First-principles data

We ran HSE06@PBE on InGaAlAs3 (Cm) and found that its calculated smallest direct gap is 0.875 eV.

We ran DFT (PBEsol) on Cl9In5 (#167) (+1.2% biaxial strain parallel to (0001)) and found that its strain perpendicular to the (0001) plane is -0.500 %.